DFT results

crystal; space group; case; theory; cell length a [Å]; lattice parameter c [Å]; ⟨dNN⟩ (dopant site, 3-fold coordination) [Å]; relative change in volume per atom [%]
hexagonal MoSeTe; No. 187; P-on-Se substitution, 1 in 8; PBE+D3(BJ); 3.384; 12.97; 2.431; -1.753